With PBEsol, we obtain for TlKS2 (space group #140) an atomic volume of 26 Å3/atom.
Calculations on A15 V3Sn (space group Pm-3n) with LDA yield a density of states N(E) averaged over approximately EF ± 0.2 eV of 1.637 states/eV per atom.
With PBEsol, we obtain for Zn4BeS4Se (space group #44) an electron band mass of 0.19 mₑ.
Calculations on In3CuLa (space group #107) with PET-MAD-S 1.6 (machine-learned potential) yield a formation energy per atom of -0.5 eV/atom.